Computed values

Compound; Symmetry; Case; Theory; Result
tetragonal LiO2Cl; P4_2/ncm, no. 138; freestanding sheet, 3 layers; PBEsol+D3(BJ); hole effective mass mh* harmonically averaged over directions 3.304 mₑ
monoclinic Zn2AlInN2O2; Pc, no. 7; -; GGA-PBEsol; "hole effective mass mh* harmonically averaged over directions 0.505 mₑ; 50th-percentile optical transition energy 6.404 eV; ΔE_mix vs. Pca21 ZnAlNO and Pca21 ZnInNO 28.87 meV per atom"